crystal & symmetry & system & method & lowest optical phonon at the zone centre (negative if imaginary) [cm⁻¹] \\
\hline
Ti3Ir2Ga3 & P-62m & on the lattice of Ti3Co2Ga3 & MACE-MPA-0 (machine-learned potential) & 102.6 \\